First-principles data

Ca2Cu intermetallic [Pnma, No. 62] | DFT (r2SCAN) | root-mean-square band velocity at EF 4.32 10⁵ m/s
Co8Ge [I4/mmm] | DFT (r2SCAN) | root-mean-square band velocity at EF 4.25 10⁵ m/s | Drude plasma frequency for E ∥ a 4.75 eV | ωp,b 4.75 eV | plasma frequency for light polarized along c 5.73 eV
YAl3Ge3 (yttrium aluminum germanide) [R-3, No. 148] | DFT (r2SCAN) | root-mean-square band velocity at EF 4.28 10⁵ m/s | Drude plasma frequency for E ∥ a 1.72 eV | ωp,b 1.72 eV | plasma frequency for light polarized along c 1.40 eV
ZrRh2Au [P4/mmm] | DFT (r2SCAN) | root-mean-square band velocity at EF 3.97 10⁵ m/s | Drude plasma frequency for E ∥ a 4.39 eV | ωp,b 4.39 eV | plasma frequency for light polarized along c 3.99 eV
WGe2 [Pnma] | DFT (r2SCAN) | root-mean-square band velocity at EF 3.77 10⁵ m/s | Drude plasma frequency for E ∥ a 1.47 eV | ωp,b 1.81 eV | plasma frequency for light polarized along c 1.59 eV
ScTi intermetallic [P-6m2, No. 187] | DFT (r2SCAN) | root-mean-square band velocity at EF 2.09 10⁵ m/s | Drude plasma frequency for E ∥ a 2.50 eV | ωp,b 2.50 eV | plasma frequency for light polarized along c 2.60 eV
MgIn5S8 [R-3m] | DFT (r2SCAN) | root-mean-square band velocity at EF 6.27 10⁵ m/s | Drude plasma frequency for E ∥ a 2.75 eV | ωp,b 2.75 eV | plasma frequency for light polarized along c 3.14 eV
Cu4Au3Al [Immm] | DFT (r2SCAN) | root-mean-square band velocity at EF 9.78 10⁵ m/s | Drude plasma frequency for E ∥ a 7.06 eV | ωp,b 6.62 eV | plasma frequency for light polarized along c 5.53 eV
CrB-type HfAl [Cmcm] | DFT (r2SCAN) | root-mean-square band velocity at EF 5.74 10⁵ m/s | Drude plasma frequency for E ∥ a 6.51 eV | ωp,b 3.60 eV | plasma frequency for light polarized along c 3.82 eV
Sr2CaSbO6 [P21/c, No. 14] | DFT (r2SCAN) | root-mean-square band velocity at EF 0.76 10⁵ m/s | Drude plasma frequency for E ∥ a 0.52 eV | ωp,b 0.73 eV | plasma frequency for light polarized along c 0.50 eV
Y2Pd2In [P4/mbm] | DFT (r2SCAN) | root-mean-square band velocity at EF 4.52 10⁵ m/s
NaNi4As3 (sodium nickel arsenide) [P4/mmm, No. 123] | DFT (r2SCAN) | root-mean-square band velocity at EF 4.55 10⁵ m/s | Drude plasma frequency for E ∥ a 5.22 eV | ωp,b 5.22 eV | plasma frequency for light polarized along c 3.28 eV
A15 V3Pt [Pm-3n, No. 223] | DFT (r2SCAN) | root-mean-square band velocity at EF 1.86 10⁵ m/s | Drude plasma frequency for E ∥ a 2.63 eV | ωp,b 2.63 eV | plasma frequency for light polarized along c 2.63 eV
MgAuIn intermetallic [F-43m, No. 216] | DFT (r2SCAN) | root-mean-square band velocity at EF 11.49 10⁵ m/s | Drude plasma frequency for E ∥ a 7.66 eV | ωp,b 7.66 eV | plasma frequency for light polarized along c 7.66 eV
Co2Ga2Ge [P-3m1] | DFT (r2SCAN) | root-mean-square band velocity at EF 4.33 10⁵ m/s | Drude plasma frequency for E ∥ a 5.12 eV | ωp,b 5.12 eV | plasma frequency for light polarized along c 3.77 eV
Pt4Cu5Al intermetallic [P-1, No. 2] | DFT (r2SCAN) | root-mean-square band velocity at EF 6.95 10⁵ m/s | Drude plasma frequency for E ∥ a 6.06 eV | ωp,b 5.90 eV | plasma frequency for light polarized along c 5.30 eV
Rh4GaGe3 (rhodium gallium germanide) [R3, No. 146] | DFT (r2SCAN) | root-mean-square band velocity at EF 2.77 10⁵ m/s | Drude plasma frequency for E ∥ a 2.92 eV | ωp,b 2.92 eV | plasma frequency for light polarized along c 2.96 eV
LaZrPd6 intermetallic [P4/mmm, No. 123] | DFT (r2SCAN) | root-mean-square band velocity at EF 6.85 10⁵ m/s | Drude plasma frequency for E ∥ a 3.85 eV | ωp,b 3.85 eV | plasma frequency for light polarized along c 3.60 eV
KBaTa2O6 (potassium barium tantalum oxide) [Fm-3m, No. 225] | DFT (r2SCAN) | root-mean-square band velocity at EF 6.71 10⁵ m/s | Drude plasma frequency for E ∥ a 3.97 eV | ωp,b 3.97 eV | plasma frequency for light polarized along c 3.97 eV
ZrNb2N2 [R-3m] | DFT (r2SCAN) | root-mean-square band velocity at EF 5.75 10⁵ m/s | Drude plasma frequency for E ∥ a 5.39 eV | ωp,b 5.39 eV | plasma frequency for light polarized along c 5.16 eV
NaHf3N4 (sodium hafnium nitride) [Pm-3m, No. 221] | DFT (r2SCAN) | root-mean-square band velocity at EF 10.02 10⁵ m/s | Drude plasma frequency for E ∥ a 5.20 eV | ωp,b 5.20 eV | plasma frequency for light polarized along c 5.20 eV
MoZn3 intermetallic [Pm-3m, No. 221] | DFT (r2SCAN) | root-mean-square band velocity at EF 6.18 10⁵ m/s | Drude plasma frequency for E ∥ a 4.01 eV | ωp,b 4.01 eV | plasma frequency for light polarized along c 4.01 eV
WSi (tungsten silicide) [P213, No. 198] | DFT (r2SCAN) | root-mean-square band velocity at EF 4.26 10⁵ m/s | Drude plasma frequency for E ∥ a 4.12 eV | ωp,b 4.12 eV | plasma frequency for light polarized along c 4.12 eV
Sr4In3Ge (strontium indium germanide) [Pmm2, No. 25] | DFT (r2SCAN) | root-mean-square band velocity at EF 3.03 10⁵ m/s | Drude plasma frequency for E ∥ a 1.35 eV | ωp,b 1.93 eV | plasma frequency for light polarized along c 0.48 eV